Simulation summary

Crystal; Symmetry; System; Theory; Result
InCuBa2S4; P2_1/m; -; r²SCAN; formation energy -1.50 eV atom⁻¹
CrInO3; R3c; -; r²SCAN+U; formation energy -2.11 eV atom⁻¹
Cr4LuSi2; Pnnm; double counting: fixed, bands: r2scan, kelvin: 600; r²SCAN+DMFT at 600 K with a fixed double counting, paramagnetic; "paramagnetic DMFT band gap 0.0 eV; DFT+DMFT mass enhancement factor 1.35; γ per formula unit (DMFT) 24.2 mJ/(mol K²); max. long-lived local moment mz (DMFT, PM phase) 0.36 μB; largest unscreened (instantaneous) local moment along one axis within DMFT 2.02 μB"
IrIn6O12; R-3; -; HSE; computed Eg (direct) 1.91 eV